Calculated properties

We ran transition-state theory on optB88-vdW//r2SCAN+rVV10 on the reaction Ru(tmm)(CO)3 → Ru(tmm)(CO)2* + CO (Ru(tmm)(CO)3 = tricarbonyl(trimethylenemethane)ruthenium) at a full inhibitor layer of 1,2,4-triazole (bound by triazole + OH* → C2H2N3* + H2O; 3.4 per nm²), less one molecule per cell, on non-crystalline SiO2 with 4.1 surface OH groups per square nanometer (1.45 nm² cell, gas at 10 Pa) (remark: not checked against measurements; one patch of a glass that a learned potential made; the slab has a lower form; with estimated vibrations) and found that its log10 of the net rate per site in s⁻¹, ignoring competing reactions (150 °C) is -14.5, its log10 of the net rate per site in s⁻¹, ignoring competing reactions (250 °C) is -12.1 and its log10 of the net rate per site in s⁻¹, ignoring competing reactions (350 °C) is -10.4.

When the reaction [C6H5N]H* + Hf(NMe2)4 → [C6H5N]Hf(NMe2)3* + HNMe2 (Hf(NMe2)4 = tetrakis(dimethylamido)hafnium) at a full inhibitor layer of aniline (bound by aniline → C6H6N* + ½ H2; 2.0 per nm²) on Co (0001), bare (1.47 nm² cell, gas at 10 Pa) is calculated with transition-state theory on optB88-vdW//r2SCAN+rVV10 (remark: not checked against measurements; an unconfirmed saddle; the separated products may be too high; with estimated vibrations), the log10 of the net rate per site in s⁻¹, ignoring competing reactions (150 °C) is -1.2, the log10 of the net rate per site in s⁻¹, ignoring competing reactions (250 °C) is -2.0 and the log10 of the net rate per site in s⁻¹, ignoring competing reactions (350 °C) is -2.5.

When the reaction N-H* + Ru(tmm)(CO)3 → N-Ru(CO)3(tmm·H)* (Ru(tmm)(CO)3 = tricarbonyl(trimethylenemethane)ruthenium) at a full inhibitor layer of pivalic acid (bound by tBuCOOH + NH2* → C5H9O2* + NH3; 3.4 per nm²), less one molecule per cell, on a-Si3N4 with 4.3 NH2/nm² and 4.3 NH/nm² (1.16 nm² cell, gas at 10 Pa) is calculated with transition-state theory on HSE06-D3(BJ)//r2SCAN+rVV10 (remark: not checked against measurements; from a constrained structure, not a true saddle; its edge-sharing tetrahedra may be unusually reactive; one patch of a glass that a learned potential made; the product can fall back, so it assumes a further step that takes 1 s; the slab has a lower form; with estimated vibrations), the log10 of the net rate per site in s⁻¹, ignoring competing reactions (150 °C) is -28.3, the log10 of the net rate per site in s⁻¹, ignoring competing reactions (250 °C) is -25.5 and the log10 of the net rate per site in s⁻¹, ignoring competing reactions (350 °C) is -23.6.

When the reaction O-H* + Ru(EtCp)(NC4H4) → O-Ru(NC4H4)* + EtCpH (Ru(EtCp)(NC4H4) = (ethylcyclopentadienyl)(pyrrolyl)ruthenium) on non-crystalline Ta2O5 with 4.7 surface OH groups per square nanometer (1.27 nm² cell, gas at 10 Pa) is calculated with transition-state theory on optB88-vdW//r2SCAN+rVV10 (remark: r2SCAN+rVV10 missed its lab check on sticking probabilities; one patch of a glass that a learned potential made; the product can fall back, so it assumes a further step that takes 1 s; the slab has a lower form; with estimated vibrations), the log10 of the net rate per site in s⁻¹, ignoring competing reactions (150 °C) is -17.4, the log10 of the net rate per site in s⁻¹, ignoring competing reactions (250 °C) is -11.4, the log10 of the net rate per site in s⁻¹, ignoring competing reactions (350 °C) is -6.9 and the log10 of the net rate per site in s⁻¹, ignoring competing reactions (450 °C) is -4.3.

When the reaction MoOCl4 → MoOCl3* + Cl* at a full inhibitor layer of butanethiol (bound by BuSH → C4H9* + S* + ½ H2; 2.7 per nm²), less one molecule per cell, on W (110), bare (1.48 nm² cell, gas at 10 Pa) is calculated with transition-state theory on r2SCAN+rVV10 (remark: not checked against measurements; other bonds change too; the product can fall back, so it assumes a further step that takes 1 s; with estimated vibrations), the log10 of the net rate per site in s⁻¹, ignoring competing reactions (250 °C) is 4.1, the log10 of the net rate per site in s⁻¹, ignoring competing reactions (400 °C) is 3.9 and the log10 of the net rate per site in s⁻¹, ignoring competing reactions (550 °C) is 3.4.

We ran transition-state theory on rev-vdW-DF2//r2SCAN+rVV10 on the reaction [C4H9O3P]H* + Hf(NEtMe)4 → [C4H9O3P]Hf(NEtMe)3* + HNEtMe (Hf(NEtMe)4 = tetrakis(ethylmethylamido)hafnium) at a full inhibitor layer of butylphosphonic acid (bound by BuPO3H2 → PC4H10O3* + ½ H2; 5.4 per nm²), less one molecule per cell, on bare Cu(111) (1.48 nm² cell, gas at 10 Pa) (remark: not checked against measurements; a chelated product may be lower; a product has no bond to the surface, and might desorb; an unconfirmed saddle; the reference layer relaxed to a lower form; the separated products may be too high; with estimated vibrations) and found that its log10 of the net rate per site in s⁻¹, ignoring competing reactions (150 °C) is -21.5, its log10 of the net rate per site in s⁻¹, ignoring competing reactions (250 °C) is -18.5 and its log10 of the net rate per site in s⁻¹, ignoring competing reactions (350 °C) is -16.5.

When the reaction O-H* + MoCl5 → O-MoCl4* + HCl at a full inhibitor layer of ethanethiol (bound by EtSH + OH* → C2H5S* + H2O; 4.5 per nm²) on non-crystalline Al2O3 with 7.2 surface OH groups per square nanometer (1.11 nm² cell, gas at 10 Pa) is calculated with transition-state theory on optB88-vdW//r2SCAN+rVV10 (remark: not checked against measurements; an unconfirmed saddle; one patch of a glass that a learned potential made; the slab has a lower form; with estimated vibrations), the log10 of the net rate per site in s⁻¹, ignoring competing reactions (250 °C) is -12.0, the log10 of the net rate per site in s⁻¹, ignoring competing reactions (400 °C) is -9.8 and the log10 of the net rate per site in s⁻¹, ignoring competing reactions (550 °C) is -8.5.

When the reaction F* + BuSH → SBu* + HF (BuSH = butanethiol) on amorphous HfO2 with 6.7 F per nm² (1.19 nm² cell, gas at 10 Pa) is calculated with transition-state theory on HSE06-D3(BJ)//r2SCAN+rVV10 (remark: r2SCAN+rVV10 missed its lab check on sticking probabilities; includes a rearrangement of the surface; one patch of a glass that a learned potential made; other bonds change too; the slab has a lower form), the log10 of the net rate per site in s⁻¹, ignoring competing reactions (150 °C) is -5.4, the log10 of the net rate per site in s⁻¹, ignoring competing reactions (250 °C) is -2.0, the log10 of the net rate per site in s⁻¹, ignoring competing reactions (350 °C) is -1.5 and the log10 of the net rate per site in s⁻¹, ignoring competing reactions (450 °C) is -1.3.